Calculated properties

gaseous Ni(CNMe), name: (methyl isocyanide)nickel by binary-encounter-Bethe (BEB) theory on G0W0 levels//ωB97X-D3(BJ) (remark: not checked against measurements) -> total ionisation cross section σ_ion for 8 eV electrons 0.816 Å², total ionisation cross section σ_ion for 10 eV electrons 1.69 Å², total ionisation cross section σ_ion for 12 eV electrons 2.44 Å², total ionisation cross section σ_ion for 15 eV electrons 3.78 Å², total ionisation cross section σ_ion for 20 eV electrons 6.07 Å², total ionisation cross section σ_ion for 30 eV electrons 9.39 Å²